Computed values

r²SCAN on HSE06 geometries gives N_i in monoclinic gallium(III) oxide (charge +1, spin 1, about Cs symmetry, nucleus: O with 1 N at 1.22 Å and 1 Ga at 2.01 Å, 1.22 Å from the atom with the most spin) a ¹⁷O quadrupolar coupling constant CQ of -6.33 MHz and a Voronoi spin population of the atom of 0.621 electrons.
r²SCAN on HSE06 geometries predicts that Fe on Zr's site in monoclinic ZrO2 (space group P21/c) (charge -1, spin 5/2, about C1 symmetry, nucleus: O with 3 Zr at 2.14 to 2.30 Å and 1 Fe at 2.17 Å, 2.17 Å from the atom with the most spin) has a ¹⁷O quadrupolar coupling constant CQ of -1.20 MHz and a Voronoi spin population of the atom of 0.082 electrons.
r²SCAN on HSE06 geometries predicts that a vacancy of O next to a vacancy of O in alpha-quartz SiO2 (space group P3221) (charge +1, spin 1/2, about C1 symmetry, nucleus: O with 2 Si at 1.61 to 1.64 Å, 1.64 Å from the atom with the most spin, the lower in isotropic coupling's size of 2 such) (remark: this charge is never the stable one) has a ¹⁷O quadrupolar coupling constant CQ of -5.23 MHz and a Voronoi spin population of the atom of 0.067 electrons.
r²SCAN on HSE06 geometries predicts that a N_O-V_O pair in zinc(II) oxide (charge +2, spin 1/2, about Cs symmetry, nucleus: O with 4 Zn at 1.94 to 1.97 Å, 3.29 Å from the atom with the most spin, mean of 2 alike) has a ¹⁷O quadrupolar coupling constant CQ of 0.33 MHz and a Voronoi spin population of the atom of 0.013 electrons.
HSE06 gives Sn on Ti's site in anatase TiO2 (space group I41/amd) (charge +1, spin 1/2, about C2v symmetry, nucleus: O with 3 Ti at 1.92 to 1.99 Å, 2.71 Å from the atom with the most spin, mean of 4 alike) (remark: the sign means little, as η is near 1) a ¹⁷O quadrupolar coupling constant CQ of 1.18 MHz and an electric field gradient asymmetry parameter of 0.97.
HSE06 predicts that a N_O-N_O pair in monoclinic hafnia (charge -1, spin 1/2, on the O site with 4 Hf at a mean 2.20 Å and the O site with 4 Hf at a mean 2.20 Å, about Ci symmetry, nucleus: O with 4 Hf at 2.14 to 2.26 Å, 2.78 Å from the atom with the most spin, mean of 2 alike) (remark: this charge is never the stable one; the sign means little, as η is near 1) has a ¹⁷O quadrupolar coupling constant CQ of 0.66 MHz and an electric field gradient asymmetry parameter of 0.90.
HSE06 gives In_Al in α-aluminum oxide (charge -1, spin 1/2, about C3 symmetry, nucleus: O with 3 Al at 1.80 to 1.90 Å and 1 In at 2.10 Å, 2.1 Å from the atom with the most spin, mean of 3 alike) (remark: this charge is never the stable one; the sign means little, as η is near 1) a ¹⁷O quadrupolar coupling constant CQ of 2.11 MHz and an electric field gradient asymmetry parameter of 0.94.
DD-PBE0 on HSE06 geometries gives O_i in cubic yttria (charge +1, spin 1/2, about C1 symmetry, nucleus: O with 1 O at 1.32 Å and 3 Y at 2.31 to 2.60 Å, 1.32 Å from the atom with the most spin) (remark: the sign means little, as η is near 1) a ¹⁷O quadrupolar coupling constant CQ of -14.9 MHz.